Crystal  Space group  System  Theory  Remark  Result
non-crystalline SiO2 with 4.1 surface OH groups per square nanometer  -  reaction OH* + OctPO3H2 → C8H18O3P* + H2O (OctPO3H2 = octylphosphonic acid), supercell area 2.90 nm², p_gas = 10 Pa  transition-state theory on optB88-vdW//r2SCAN+rVV10  r2SCAN+rVV10 missed its lab check on sticking probabilities; one patch of a glass that a learned potential made; the slab has a lower form; with estimated vibrations  log10 of the net turnover frequency in s⁻¹ at 150 °C, neglecting competing reactions -0.8; log10 of the net turnover frequency in s⁻¹ at 250 °C, neglecting competing reactions 1.6; log10 of the net turnover frequency in s⁻¹ at 350 °C, neglecting competing reactions 1.9; log10 of the net turnover frequency in s⁻¹ at 450 °C, neglecting competing reactions 0.9
polar orthorhombic (Pca21) ZrO2 with Sc on 6.25% of the cation sites and compensating vacancies on 1.56% of the O sites  -  ε = +3% (biaxial), (111) film, Zr30Sc2O63 SQS supercell, uniform P reversal along the tetragonal-mediated path  HSE06 on r2SCAN+rVV10 geometries  the polar phase is strongly distorted; the tetragonal structure is distorted  calculated bandgap energy (at the transition state) 5.25 eV
O-precovered Ru(0001) (0.25 ML, hcp sites, 2×2)  -  C atom (bonded to H, 2 C and Zr; one of 5 alike) of intact adsorbed ZrCp(NMe2)3, θ = 0.99 nm⁻²  PBEsol ΔSCF on r2SCAN+rVV10 geometries  not checked against measurements  core-level C 1s binding-energy shift (relative to C bonded to H, 2 C and Zr in gaseous ZrCp(NMe2)3, after adding the adsorbate-free surface's work function) 0.06 eV
RuO + Cl⁻ channel of DEA to gaseous RuOCl  -  -  PBE0-D3(BJ)//ωB97X-D3(BJ)  not checked against measurements; a ground state's spin is unsure  minimum energy thermochemically required for the reaction at 0 K 0.09 eV
InGaZnO4  P2/m, no. 10  defect pair of a Hf atom occupying an In lattice site and an Al atom occupying a Ga lattice site, Ga and Zn ordered in rows, charge +1, on the In site with 6 O at 2.17 to 2.23 Å, atom: Hf with 7 O at 2.07 to 2.34 Å, part of the defect  r2SCAN ΔSCF  such values missed their lab check, which had only other elements; the frozen core may make Hf's shifts 10 to 20% too large  Hf 4f core-level binding energy shift relative to substitutional Hf on the Ga site in charge state +1 0.40 eV; initial-state Hf 4f binding-energy shift with respect to the Hf_Ga defect with charge +1 0.47 eV; core-hole screening contribution to the Hf 4f binding-energy shift with respect to substitutional Hf_Ga with charge +1 -0.07 eV
isolated system of one neutral strontium atom and one neutral xenon atom  -  lowest-energy state found, with respect to the isolated atoms  scalar-relativistic CCSD(T)  not checked against measurements  energy relative to the separated atoms at R = 1.5 Å 53.86 eV; energy relative to the separated atoms at R = 1.6 Å 39.30 eV; energy relative to the separated atoms at R = 1.8 Å 21.29 eV; energy relative to the separated atoms at R = 2 Å 11.64 eV; energy relative to the separated atoms at R = 2.2 Å 6.380 eV; energy relative to the separated atoms at R = 2.4 Å 3.514 eV
diamond cubic Si  Fd-3m  In on Si's site next to interstitial H, charge 0, C1 but nearly Cs symmetry, local vibrational mode: the 2nd highest of 2  r²SCAN  less sure, as it changed much in a smaller cell  change in harmonic wavenumber when one silicon-28 atom 1.49 Å from the defect's hydrogen is replaced by silicon-30 -2.7 cm-1
vapor-phase ligand metathesis of RuCl2(CO)3 with AlH3 giving RuHCl(CO)3 and AlH2Cl  -  -  transition-state theory with Eckart tunneling on ωB97M-V//ωB97X-D3(BJ)  not checked against measurements; in ωB97M-V at 300 °C it's limited by collisions, so only an upper bound; overstated, as the saddle lies below the reactants; the pair may be trapped as a complex  log10 of the reaction efficiency k/k_coll at 100 °C in the high-pressure limit 0.0; log10 of the reaction efficiency k/k_coll at 200 °C in the high-pressure limit 0.0; log10 of the reaction efficiency k/k_coll at 300 °C in the high-pressure limit 0.0; log10 of the reaction efficiency k/k_coll at 400 °C in the high-pressure limit 0.0
RuO + I⁻ channel of DEA to gaseous RuOI  -  -  ωB97M-V//ωB97X-D3(BJ)  not checked against measurements; a ground state's spin is unsure  minimum energy thermochemically required for the reaction at 0 K -0.47 eV
the gas-phase ion-pair formation e⁻ + InFBr → InBr⁺ + F⁻ + e⁻  -  -  CCSD(T)//ωB97X-D3(BJ)  not checked against measurements  minimum energy thermochemically required for the reaction at 0 K 8.64 eV
the reaction HCHO* → HCO* + H* on Ir(111) precovered with 13.6 F per nm²  -  1.03 nm² cell  harmonic transition-state theory on RPBE//rev-vdW-DF2  -  log10 k_fwd (s⁻¹) at 200 °C 4.9; log10 k_fwd (s⁻¹) at 300 °C 6.2; log10 k_fwd (s⁻¹) at 400 °C 7.1; log10(k_rev/s⁻¹) at 300 °C, per site at unit coverages 5.3
gaseous [MoO2Cl2]2  -  -  PBE0-D3(BJ)  -  μ 0.00 D; energy of the highest-lying occupied molecular orbital -9.86 eV; calculated ΔE_HOMO-LUMO 5.91 eV; ZPVE 51.3 kJ mol⁻¹; standard molar entropy at 298 K 509 J/(mol K); harmonic wavenumber of the most intense infrared absorption 1007 cm-1